DFT results

[DFT-LDA] ScAlO3 (scandium aluminate) (R-3, no. 148): effective mass of electrons = 2.41 m0
[r2SCAN+D3(BJ)-ATM] Cu2InAlO4 (P-3m1, no. 164): effective mass of electrons = 0.55 m0
[PBE+D3] InAl2GaAsPSb2 (Cm, no. 8): effective mass of electrons = 0.06 m0
[DFT (r2SCAN)] WMoSe3Te (C2/m), sheet, 2 layers: effective mass of electrons = 0.51 m0
[DFT (PBE)] ZrSnGeSiO8 (P-1, no. 2): effective mass of electrons = 0.29 m0
[r2SCAN+D3(BJ)] SnSSe (Cm, no. 8): effective mass of electrons = 0.38 m0
[DFT (PBE)] Li2Al2Si3GeO12 (P1, no. 1): effective mass of electrons = 0.52 m0
[PBE+D3(BJ)] orthorhombic silicon diphosphide (Pbam, no. 55), ultrathin sheet, layer count 2: effective mass of electrons = 0.24 m0
[DFT (PBEsol)] CsKH2F4 (I422, no. 97): effective mass of electrons = 0.52 m0
[DFT (PBEsol)] Cd3Zn2S3Se2 (R3m, no. 160): effective mass of electrons = 0.10 m0
[DFT-LDA] BaPbTiSnO6 (F-43m, no. 216): effective mass of electrons = 0.44 m0
[WC] MgZn2Si3N6 (P31m): effective mass of electrons = 0.25 m0
[r2SCAN+D3(BJ)] HfSSe (P2/m, no. 10), ultrathin sheet, layer count 2: effective mass of electrons = 0.37 m0
[r2SCAN+D3(BJ)] Mg2ZnCl6 (C2/m, no. 12): effective mass of electrons = 0.58 m0
[DFT (PBE)] In2AlGaO6 (Cm, no. 8): effective mass of electrons = 0.24 m0
[r2SCAN+D3(BJ)] 1T-tin diselenide: effective mass of electrons = 0.33 m0; vs measured: electron mass = 2.9 m_e (trigonal, density-of-states)